Relaxed structures from a DFT study of the reaction SiH3N(CH3)2* → SiH2N(CH3)2* + H* on Si-terminated C54-TiSi2(111) precovered with 4.4 CH3CH(CH3)O per nm²

They can include metastable forms and reference structures, such as a clean host or a free molecule. Learned potentials proposed many of the starting structures, and made any amorphous part.

A slab (C18H42O6Si48Ti24), relaxed in rev-vdW-DF2 with the first 30 atoms held:
138
Lattice="11.8869 0 0 -3.2621 11.4608 0 0 0 27.5" pbc="T T F"
Si 0.07 2.651 6
Si 6.014 2.651 6
Si 2.945 6.471 6
Si 8.889 6.471 6
Si -0.123 10.292 6
Si 5.82 10.292 6
Si 3.042 1.896 6.934
Si 8.986 1.896 6.934
Si -0.026 5.716 6.934
Si 5.917 5.716 6.934
Si 2.849 9.536 6.934
Si 8.792 9.536 6.934
Ti 5.072 0.384 7.256
Ti 11.016 0.384 7.256
Ti 2.004 4.204 7.256
Ti 7.947 4.204 7.256
Ti -1.065 8.024 7.256
Ti 4.879 8.024 7.256
Ti -0.968 3.448 8.19
Ti 4.975 3.448 8.19
Ti 1.907 7.269 8.19
Ti 7.85 7.269 8.19
Ti -1.162 11.089 8.19
Ti 4.782 11.089 8.19
Si 1.062 1.936 8.512
Si 7.005 1.936 8.512
Si 3.937 5.757 8.512
Si 9.88 5.757 8.512
Si 0.868 9.577 8.512
Si 6.812 9.577 8.512
Si 3.986 1.218 9.443
Si 9.908 1.184 9.439
Si 0.925 5.017 9.439
Si -2.091 8.859 9.449
Si 3.797 8.855 9.443
Si 6.854 5.027 9.451
Si 2.921 3.458 9.71
Si 8.87 3.451 9.716
Si -0.141 7.259 9.702
Si 5.78 7.296 9.718
Si 2.709 11.109 9.719
Si 8.66 11.081 9.726
Si -0.079 2.697 10.521
Si 2.82 6.484 10.531
Si 8.792 6.494 10.547
Si 5.882 2.708 10.565
Si -0.18 10.369 10.655
Si 5.78 10.349 10.784
Ti 1.949 1.209 11.059
Ti 7.914 1.215 11.124
Ti -1.078 4.978 11.073
Ti 4.855 5.007 11.116
Ti 1.792 8.765 11.107
Ti 7.804 8.787 11.101
Ti 1.92 4.216 11.926
Ti 7.826 4.218 11.886
Ti -1.13 8.051 11.871
Ti 4.917 0.403 11.979
Ti 10.943 0.388 11.975
Ti 4.74 8.039 11.966
Si 3.664 10.396 11.986
Si 6.785 6.521 12.108
Si -2.122 10.343 12.133
Si 3.969 2.732 12.178
Si 9.848 2.743 12.228
Si 0.769 6.476 12.185
Si 0.304 2.432 12.85
Si 3.1 6.385 12.882
Si 9.13 6.354 12.913
Si 6.258 2.505 13.104
Si 6.964 9.409 13.285
Si 0.179 9.509 13.488
O 0.749 11.119 13.794
O 1.238 3.41 13.922
O 5.451 8.876 13.892
O 7.125 11.002 13.917
H 1.539 0.426 14.497
H 3.79 1.525 14.599
H 6.326 5.143 14.695
H 3.237 10.198 14.723
H 9.084 1.651 14.776
O 6.269 2.441 14.802
H 0.776 5.218 14.779
H 2.91 8.452 14.804
H -0.158 6.984 14.867
C 3.647 0.499 14.975
H 11.415 0.908 14.998
C 0.991 4.193 15.127
O 0.32 8.989 15.079
C 10.605 0.193 15.21
H 8.02 3.422 15.347
H 10.78 3.654 15.265
H 3.114 4.541 15.293
H -2.246 8.221 15.331
C 4.95 8.995 15.263
C 3.471 9.273 15.269
C 2.202 0.294 15.364
C 9.366 0.969 15.59
H 4.826 6.872 15.57
C 6.972 3.324 15.695
C 6.335 4.699 15.702
C -0.155 7.764 15.653
H 5.467 9.859 15.691
H 8.508 0.31 15.785
H 5.623 0.41 15.848
H -1.211 10.757 15.792
C -0.205 3.664 15.897
C 2.286 4.178 15.921
H 8.608 10.029 15.88
H 6.412 7.574 15.993
C 5.325 7.741 16.022
C 4.581 0.252 16.14
H 1.929 1.04 16.127
H 5.298 4.63 16.067
C -1.582 7.93 16.159
H -0.015 2.647 16.273
H 2.527 3.156 16.252
H 3.131 9.388 16.308
C 7.83 10.689 16.279
H 6.898 5.37 16.369
H 1.807 7.178 16.394
H 9.563 1.559 16.498
H 1.178 10.702 16.544
H -1.954 6.975 16.565
H 7.027 10.072 16.705
H -0.404 4.314 16.764
H 2.206 4.823 16.808
C 0.797 7.379 16.777
H 4.344 0.987 16.926
H -1.625 8.689 16.957
H 7.286 1.687 17.112
C 6.943 2.728 17.098
H 5.007 7.823 17.073
H 8.269 11.27 17.105
H 0.433 6.481 17.298
H 5.917 2.755 17.496
H 0.859 8.198 17.511
H 7.586 3.318 17.77
